First-principles data

BeHg3S4 (I-42m), Bi substituting for Hg (site 1 of 2), 1 in 24
functional: hybrid DFT (HSE06)
remark: doubtful: the k-mesh, or the interpolation on it, may be too coarse
computed largest eigenvalue gap in the neighborhood of the Fermi level: 1.470 eV

V₂Nb (P6₃/mmc), Ti_V (6-fold site), 1 in 24
functional: hybrid DFT (HSE06)
N(E) within ~0.4 eV of E_F: 0.788 states/eV per atom